Simulation summary

| Compound | Symmetry | System | Functional | Remark | E_surf [J m⁻²] |
|---|---|---|---|---|---|
| Cd2STe | Pmn21 | (100) surface, 13.1 Å film | PBEsol | - | 0.29 |
| Ti2Ru (100) surface | I4/mmm, #139 | 4.6 Å film | HSE06 | doubtful: it includes the strain energy of another functional's geometry | 2.88 |
| Ta5Rh4Pt (101) surface | P4/mmm, #123 | 11.2 Å film | PBEsol | - | 2.90 |
| HgZnSSe | P2221 | (110) surface, 16.3 Å film | PET-MAD-S 1.6 (machine-learned potential) | - | 0.29 |
| SrMgPd4Sn2 (11-20) surface | R-3m, #166 | 9.0 Å film | r²SCAN | - | 0.96 |
| ZrRh3Ge2 (10-10) surface | P6_3/mmc, #194 | 11.0 Å film | r²SCAN | - | 1.92 |
| YScAg4 (101) surface | P4/mmm, #123 | 10.0 Å film | LDA | doubtful: it includes the strain energy of another functional's geometry | 1.69 |
| Pd4BiAs3 | Imm2 | (010) surface, 12.0 Å film | HSE06 | doubtful: it includes the strain energy of another functional's geometry | 0.95 |
| Zr2PdSe6 (001) surface | C2/m, #12 | 10.1 Å film | PBEsol | - | 0.78 |
| La3RuTe (010) surface | C2/m, #12 | 4.3 Å film | PET-OMat-S (machine-learned potential) | - | 0.56 |
| CrCo5 | Cm | (010) surface, 6.2 Å film | optB88-vdW | doubtful: it includes the strain energy of another functional's geometry | 3.13 |
| Sc2N (11-20) surface | P6_3mc, #186 | 4.8 Å film | r2SCAN+D3(BJ) | doubtful: the cells may differ in a second way, such as a distortion that only some of them made, so their differences needn't come from the stated change | 2.03 |
| La2RhSn4 | Amm2 | (110) surface, 8.1 Å film | optB88-vdW | doubtful: it includes the strain energy of another functional's geometry | 0.98 |
| LaAuGaAl2 (100) surface | Imm2, #44 | 6.5 Å film | r²SCAN | - | 1.22 |
| SnTiO3 (010) surface | P2_1/m, #11 | 5.6 Å film | PBEsol | - | 0.65 |
| Ca2ZnN2 (100) surface | I4/mmm, #139 | 7.1 Å film | TPSS | doubtful: it includes the strain energy of another functional's geometry | 1.26 |